crystal	symmetry	functional	remark	formation energy [eV per atom]
GdPdZn2Al	Imm2, #44	r2SCAN	-	-0.6
Sc3In3YN7	R3m, #160	PET-OMAD-S (machine-learned potential)	-	-1.1
Cu3VS4	P-43m, #215	revTPSS	-	-0.3
MgTaCu4	F-43m, #216	r2SCAN	-	0.1
Sc3Cu2Zn	P4/mmm, #123	r2SCAN	-	-0.3
LaAg3Al	Cm, #8	r2SCAN+SOC	doubtful: it relaxed to a cell whose proportions differ from the given one's by over 8%	-0.2
Pt3Rh	P63/mmc, #194	r2SCAN	-	0.1
Ti4NbMo3C4	R3m, #160	BEEF-vdW	-	-0.4
GaAlBAs3	C2221, #20	PBEsol	-	-0.2
FeCu2Ga4	I4/mmm	optB86b-vdW	doubtful: it includes the strain energy of another functional's geometry	-0.1
ordered BaPtZn0.5Cd0.5	C2/m, #12	r2SCAN+SOC	doubtful: it includes the strain energy of another functional's geometry	-0.7
Ag4TeSe	P4mm	MACE-MPA-0 (machine-learned potential)	-	-0.1
GaAlS3	Cc, #9	PBEsol	-	-0.9
Cd3HgZn2Se6	Cm, #8	LDA	-	-0.5
HfSnS4	C2/m, #12	PBEsol	doubtful: it includes the strain energy of another functional's geometry	-1.0
Ga5AlN2As4	P3m1	PET-OMat-S (machine-learned potential)	-	-0.1
PtIn4	Pm-3m, #221	LAK	doubtful: it includes the strain energy of another functional's geometry	-0.2
IrNi7	Fm-3m, #225	r2SCAN	-	0.0
TeOCl2	Pca21	HSE06+D3(BJ)	doubtful: it relaxed to a cell whose proportions differ from the given one's by over 8%	-0.8
SrPdIn	C2/m, #12	PET-OMat-S (machine-learned potential)	-	-0.6
LaCoGa3	I4mm, #107	PET-OMat-S (machine-learned potential)	-	-0.5
CsRb2Na3P2	R-3m	PBEsol+D3(BJ)	-	-0.3
Rb4PdPtSe4	C2/m, #12	SevenNet-l3i5 (machine-learned potential)	-	-0.9
HfAu4	I4/m	r2SCAN	-	-0.4